## titanium mononitride (space group Fm-3m), substitutional gold impurity at the titanium site, rich limits from the elemental reference phases or the onset of spontaneous vacancy formation, neglecting secondary compound phases
PBEsol on r2SCAN geometries results
remark: not checked against measurements
solution energy (Ti-rich, Au from bulk Au): 7.42 eV
solution energy (N-rich, Au from bulk Au): 4.88 eV

## titanium silicocarbide (space group P6₃/mmc), aluminum in an interstitial position
RPBE on r2SCAN geometries results
remark: not checked against measurements; a lower, disordered structure isn't counted; it pushes an atom of Si off its site
solution energy (against bulk Al): 1.47 eV

## B interstitial in a-Ta₅₀Si₂₀N₃₀, starting positions at the largest voids, after relaxation, mean over sites
RPBE on r2SCAN geometries results
remark: not checked against measurements; a learned potential made the glass; the glass settled further at some sites
solution energy (against bulk B): 0.41 eV

## Mo interstitial in a-TiB₂, starting positions at the largest voids, after relaxation, mean over sites
r2SCAN results
remark: not checked against measurements; a learned potential made the glass; the glass settled further at some sites
solution energy (against bulk Mo): -0.66 eV

## ZrN (space group Fm-3m), Pt on N's site, rich limits set by the pure elements or spontaneous vacancies, ignoring other compounds
PBEsol on r2SCAN geometries results
remark: not checked against measurements
solution energy (Zr-rich, Pt from bulk Pt): 2.51 eV
solution energy (N-rich, Pt from bulk Pt): 5.48 eV

## amorphous SiOCN containing 11 atomic percent hydrogen (modeled as Si₄₀O₄₀N₁₈C₁₀H₁₄), one HCl molecule, at the minimum-energy site of one simulation cell, centre 2.79 Å from the closest atom of the guest-free glass, closest contact H···O = 1.88 Å
r2SCAN+rVV10 results
remark: not checked against measurements; the glass is a bond-switching model; for the intact gas, which may also react with the glass
solution energy (from the free gas, negative if bound): -0.56 eV
zero-point correction to the solution energy: 0.05 eV

## hydrogenated a-SiCN containing 39 atom % H (Si₃₆N₂₂C₂₈H₅₄ supercell), one CO molecule, at the minimum-energy site of one simulation cell, centre 2.78 Å from the closest atom of the guest-free glass, closest contact C···H = 2.69 Å
r2SCAN+rVV10 results
remark: not checked against measurements; the glass is a bond-switching model; for the intact gas, which may also react with the glass
solution energy (from the free gas, negative if bound): -0.31 eV
zero-point correction to the solution energy: 0.03 eV

## zirconium diboride (space group P6/mmm), substitutional ruthenium impurity at the zirconium site
optB86b-vdW on r2SCAN geometries results
remark: not checked against measurements; may not be converged with the cell's size
solution energy (against bulk Ru and bulk Zr): 4.47 eV

## ditantalum nitride (space group P-31m), tin in an interstitial position
PBEsol on r2SCAN geometries results
remark: not checked against measurements
solution energy (against bulk Sn): 9.02 eV

## OSG (SiCOH) with two methyl groups per three Si atoms (modeled as Si₂₇C₁₈O₄₅H₅₄), one Ne atom, at the minimum-energy site of one simulation cell, centre 2.25 Å from the closest atom of the guest-free glass, closest contact Ne···H = 2.54 Å
rev-vdW-DF2 on r2SCAN+rVV10 geometries results
remark: not checked against measurements; the glass is a bond-switching model
solution energy (from the free gas, negative if bound): -0.09 eV

## Rh interstitial in a-Al₂O₃, charge state +3, E_F at midgap, averaged over the lowest-energy site of each cell
r2SCAN+rVV10 on r2SCAN geometries results
remark: not checked against measurements; a learned potential made the glass
solution energy (against bulk Rh): 5.19 eV
solution energy (against a free Rh atom): -0.60 eV

## Ti interstitial in a-Ru₇₀Ta₃₀, starting positions at the largest voids, after relaxation, mean over sites
PBEsol on r2SCAN geometries results
remark: not checked against measurements; a learned potential made the glass
solution energy (against bulk Ti): -0.83 eV

## nickel monosilicide (space group Pnma), gold in an interstitial position
RPBE on r2SCAN geometries results
remark: not checked against measurements; it pushes an atom of Ni off its site
solution energy (against bulk Au): 2.09 eV

## added Bi atom in a-SiCN:H (H content 39 at.%), net charge 0, mean of per-cell minimum-energy sites
PBEsol on r2SCAN geometries results
remark: not checked against measurements; the glass is a bond-switching model; the glass settled further in some cells
solution energy (against bulk Bi): 1.73 eV
solution energy (against a free Bi atom): -1.17 eV

## an extra Rh atom in organosilicate glass (SiCOH) with one methyl group to each Si, charge 0, mean over cells' lowest sites
r2SCAN results
remark: not checked against measurements; the glass is a bond-switching model
solution energy (against bulk Rh): 3.23 eV
solution energy (against a free Rh atom): -2.18 eV

## SiO₂ in the amorphous state, one N2 molecule, at the minimum-energy site of one simulation cell, centre 3.06 Å from the closest atom of the guest-free glass, closest contact N···O = 2.97 Å
PBE0-D3(BJ) on r2SCAN+rVV10 geometries results
remark: not checked against measurements; a learned potential made the glass
solution energy (from the free gas, negative if bound): -0.23 eV